Crystal & Symmetry & System & Functional & Remark & Result & experiment \\
\hline
amorphous SiO₂ with 4.1 OH/nm² & - & bis(tert-butylimido)bis(dimethylamido)molybdenum adsorbed on a full inhibitor layer of trimethoxy(propyl)silane (bound by Si(nPr)(OMe)3 + H* → SiC5H13O2* + CH4O; 2.8 per nm²), less one molecule per cell,, A = 1.45 nm², P = 10 Pa & transition-state theory on rev-vdW-DF2//r2SCAN+rVV10 & not checked against measurements; one patch of a glass that a learned potential made; the slab has a lower form; with estimated vibrations & log₁₀ of the equilibrium fractional surface coverage of the undissociated molecule at 250 °C, reactions excluded -8.5 & - \\
rhombohedral palladium trifluoride & R3̄c & - & r2SCAN+rVV10//rev-vdW-DF2 & not checked against measurements; counts from a falsely ferromagnetic state of an element; open d shells are described poorly without a U & formation energy from the elements -1.49 eV per atom & Pd2F6 (R-3): formation enthalpy -967.4 kJ/mol (298.15 K, fluorine bomb calorimetry) \\
amorphous InGaZnO4 of low density (5.24 g/cm³) & - & O atom (bonded to 1 In, 1 Ga and 1 Zn; 3.10 Å from the defect) at interstitial H (charge -1; as H on metal; nearest metals Ga at 1.6 Å, In at 2.0 Å, Ga at 2.9 Å, Ga at 3.1 Å and Ga at 3.1 Å) & r²SCAN & such values missed their lab check; a learned potential made the glass; usually not the lowest form at this charge & ¹⁷O QCC (C_Q) 5.13 MHz; electric-field-gradient (EFG) asymmetry η 0.86 & - \\
orthorhombic Au1 In1 Sr1 & Pnma & structure optimized with r2SCAN, axes chosen so that c > a > b & HSE06 & - & mean Fermi velocity v_F 6.74 ×10⁵ m/s & - \\
the reaction Al(Me-amd)(CH3)2* → Al(CH3)2* + Me-amd* on Ru(0001) & - & Me-amd: N,N'-dimethylacetamidinate & rev-vdW-DF2 & this method missed its lab check & energy of the activated complex relative to the reactant in the gas phase -2.29 eV & - \\
hydroxylated α-Al2O3(1-102), with 4.1 terminal OH and 4.1 bridging OH per nm² & - & recoil ejection of OH from the surface, kick along the outward normal to the group OH as a whole, which has 1 O-Al bond to the surface and whose O lies 0.75 Å below the highest atom, 1.22 nm² cell at 0 K & r²SCAN & not checked against measurements & unrelaxed removal energy of neutral OH (all atoms fixed) 6.19 eV & - \\
diamond cubic Si & Fd-3m & C on Si's site next to N on Si's site, charge 0, spin 1/2, about C3v symmetry, nucleus: N with 3 Si at 1.83 Å, part of the defect, 3.56 Å from the atom with the most spin & HSE06 & sensitive to the k-mesh; rough, as it's sensitive to the k-mesh & isotropic hyperfine parameter A_iso of ¹⁴N 4.30 MHz; ¹⁴N anisotropic hyperfine constant b (A∥ = a + 2b) 0.18 MHz & - \\
4H-SiC & P63mc & C on Si's site next to N on C's site, 4H polytype, charge +1, Cs symmetry & HSE06 at r2SCAN's lattice & - & ⟨d(C–C)⟩ over 3 C neighbors of the defect C 1.526 Å; mean N–Si distance (defect N to 3 Si neighbours) 1.780 Å & - \\